| Formula | Space group | System | Theory | Remark | Result |
|---|---|---|---|---|---|
| alpha-quartz SiO2 | - | Sn-Cu pair (Sn_Si–Cu_i), in its lowest form at each charge | HSE | the supercell may bias an open shell's anisotropy; not checked against measurements | change in formation energy at a hydrostatic volume change of -1.5% (charge +2, Fermi level at the valence band top) 34 meV; change in formation energy at a hydrostatic volume change of +1.5% (charge +2, Fermi level at the valence band top) -18 meV; change in formation energy at -2% biaxial strain in the (001) plane (charge +2, Fermi level at the valence band top) 160 meV; change in formation energy at +2% biaxial strain in the (001) plane (charge +2, Fermi level at the valence band top) -81 meV; change in formation energy at -1% strain under uniaxial stress along [100] in the most favourable orientation (charge +2, Fermi level at the valence band top) -11 meV; change in formation energy at +1% strain under uniaxial stress along [100] in the most favourable orientation (charge +2, Fermi level at the valence band top) -64 meV |
| rutile GeO2 | P42/mnm | As on Ge's site next to N on O's site, in its lowest form at each charge | HSE | not checked against measurements | change in formation energy at a hydrostatic volume change of -1.5% (charge 0) 14 meV; change in formation energy at a hydrostatic volume change of +1.5% (charge 0) -16 meV; change in formation energy at -2% biaxial strain in the (001) plane (charge 0) 34 meV; change in formation energy at +2% biaxial strain in the (001) plane (charge 0) -60 meV; change in formation energy at -1% strain under uniaxial stress along [100] (charge 0) 6 meV; change in formation energy at +1% strain under uniaxial stress along [100] (charge 0) -6 meV |
| 4H-SiC | - | Cl-Ga pair (Cl_C–Ga_Si), in its lowest form at each charge | HSE | not checked against measurements | change in formation energy at a hydrostatic volume change of -1.5% (charge +1, Fermi level at the valence band top) 322 meV; change in formation energy at a hydrostatic volume change of +1.5% (charge +1, Fermi level at the valence band top) -317 meV; change in formation energy at -2% biaxial strain in the (001) plane (charge +1, Fermi level at the valence band top) 939 meV; change in formation energy at +2% biaxial strain in the (001) plane (charge +1, Fermi level at the valence band top) -784 meV; change in formation energy at -1% strain under uniaxial stress along [100] in the most favourable orientation (charge +1, Fermi level at the valence band top) 220 meV; change in formation energy at +1% strain under uniaxial stress along [100] in the most favourable orientation (charge +1, Fermi level at the valence band top) -149 meV |
| GaAs | - | S-vacancy pair (S_As–V_Ga), in its lowest form at each charge | HSE | the spin is unsure | change in formation energy at a hydrostatic volume change of -1.5% (charge 0) -106 meV; change in formation energy at a hydrostatic volume change of +1.5% (charge 0) 85 meV; change in formation energy at -2% biaxial strain in the (001) plane in the most favourable orientation (charge 0) -227 meV; change in formation energy at +2% biaxial strain in the (001) plane in the most favourable orientation (charge 0) 67 meV; change in formation energy at -1% strain under uniaxial stress along [110] in the most favourable orientation (charge 0) -79 meV; change in formation energy at +1% strain under uniaxial stress along [110] in the most favourable orientation (charge 0) -2 meV |